Calculated properties

Th2N2Se (space group I4/mmm) by SevenNet-0+D3(BJ) (machine-learned potential) → minimum optical phonon frequency ω_min at the Γ point (imaginary modes negative) 55.40 cm⁻¹
GaAl3N4 (space group R-3m), under biaxial strain of -1.5% in the (11-20) plane by PBE → E_strain 7.912 meV atom⁻¹, average in-plane stress (σ_xx + σ_yy)/2 (tensile > 0) -9.712 GPa